| crystal | symmetry | case | functional | result |
|---|---|---|---|---|
| ordered Sr0.5Ca0.5UO4 | R-3m | Ir replacing Sr | the study of a defect (r2SCAN, against HSE06's band edges) | ΔH_f of the defect at E_F = E_VBM + E_g/2 in its most favorable growth limit 1.59 eV |
| Sc2GeTe4 | C2/m | Na replacing Ge | the study of a defect (r2SCAN+rVV10, against HSE06's band edges) | ΔH_f of the defect at E_F = E_VBM + E_g/2 in its most favorable growth limit -0.39 eV; defect formation energy E_f (most stable site, E_F at mid-gap, growth conditions favoring the defect) -0.39 eV |
| InNaBr4 | P2_12_12_1 | H interstitial | the study of a defect (r2SCAN+rVV10, against HSE06's band edges, with one trapped carrier's self-interaction removed) | ΔH_f of the defect at E_F = E_VBM + E_g/2 in its most favorable growth limit 1.29 eV |
| CdI2-type SiS2 | - | P replacing S | the study of a defect (r2SCAN+rVV10, against HSE06's band edges) | ΔH_f of the defect at E_F = E_VBM + E_g/2 in its most favorable growth limit 1.67 eV |
| NaTc12Br25 | P-1 | interstitial H | the study of a defect (r2SCAN+rVV10, against HSE06's band edges) | ΔH_f of the defect at E_F = E_VBM + E_g/2 in its most favorable growth limit 0.82 eV |
| cubic W2ZrO8 | P2_13 | Te replacing Zr | the study of a defect (r2SCAN, against HSE06's band edges) | ΔH_f of the defect at E_F = E_VBM + E_g/2 in its most favorable growth limit 0.87 eV |
| α-V2Zn2O7 | - | Sn replacing vanadium | the study of a defect (r2SCAN, against HSE06's band edges, with one trapped carrier's self-interaction removed) | ΔH_f of the defect at E_F = E_VBM + E_g/2 in its most favorable growth limit 2.19 eV |
| Au3K2CsSb2 | R-3m | Na interstitial | the study of a defect (r2SCAN+rVV10, against HSE06's band edges) | ΔH_f of the defect at E_F = E_VBM + E_g/2 in its most favorable growth limit 0.58 eV; interstitial E_f at E_F = E_g/2 (elemental chemical potential) 0.05 eV |
| Hg3BeS4 | I-42m | Na on Hg's site | the study of a defect (r2SCAN+rVV10, against HSE06's band edges) | ΔH_f of the defect at E_F = E_VBM + E_g/2 in its most favorable growth limit 0.38 eV |
| PdP4F12 | I-43m | S interstitial | the study of a defect (r2SCAN+rVV10, against HSE06's band edges) | ΔH_f of the defect at E_F = E_VBM + E_g/2 in its most favorable growth limit 1.28 eV; interstitial E_f at E_F = E_g/2 (elemental chemical potential) 0.77 eV |
| monoclinic Cu2GeS3 | - | Br interstitial | the study of a defect (r2SCAN, against HSE06's band edges) | ΔH_f of the defect at E_F = E_VBM + E_g/2 in its most favorable growth limit 4.15 eV; interstitial E_f at E_F = E_g/2 (elemental chemical potential) 3.07 eV |
| ordered Mg0.5Zn0.5Se | P-4m2 | Cu replacing Zn | the study of a defect (r2SCAN+rVV10, against HSE06's band edges) | ΔH_f of the defect at E_F = E_VBM + E_g/2 in its most favorable growth limit 0.43 eV |